- cubic Al (Fm-3m, cubic), cleavage through a sheet of Ta on Al sites in the (111) plane, Γ_Ta = 3.63 nm⁻² (1 per 4 primitive 2D cells), cell charge q = 0, cleaved between atomic planes spaced by 2.30 Å: RPBE on rescaled r²SCAN geometries (remark: not checked against measurements) change in unrelaxed cleavage energy per Ta atom with respect to the pristine crystal 0.66 eV, ideal cleavage strength (rigid separation, estimated at the opening where the r2SCAN stress peaks) 13.4 GPa, estimated change in peak cohesive stress (σ_max − σ_max,pure)/σ_max,pure at the r2SCAN peak-traction opening 23.7 %